DFT results

## Pt₃Al/Re/Rh(111) under +2% strain at 50 °C
PBE results
d-band center εd: -3.02 eV
lowest swap energy with the first subsurface layer: 0.58 eV
adsorption energy (ΔE_ads) for CO: -1.39 eV
metal–CO stretching wavenumber at the top site: 454 cm⁻¹
C-O bond stretching frequency of CO in the on-top position: 2058 cm⁻¹